Computed values

trigonal CdIMgP (space group P3m1), (0001)-plane biaxial strain: +1%
functional: PBE+D3(BJ)
strain energy: 1.864 meV per atom
mean biaxial stress (tension positive): 0.959 GPa

Ga4SnO8 (space group C2/m), +1.5% biaxial strain in the (100) plane
functional: MACE-MPA-0 (machine-learned potential)
average volume per atom: 12 A^3/atom